When the reaction O-SiHMe2* + H2O → O-SiMe2(OH)* + H2 (co-reactant's ligand exchange; following O-H* + SiH2Me2 → O-SiHMe2* + H2; the grafted Si is bonded to one O of the surface) on α-cristobalite SiO2(101) slab with 4.9 single Si–OH groups per square nanometer of surface (computational cell spanning 1.63 nm^2) is calculated with r2SCAN+rVV10 (remark: this method missed its lab check on barriers), the E(TS) − E(adsorbed reactants) is 1.43 eV, the transition state energy E_TS referenced to the non-interacting reactants is 0.72 eV and the activation barrier for the reverse reaction, starting from the adsorbed products is 2.25 eV.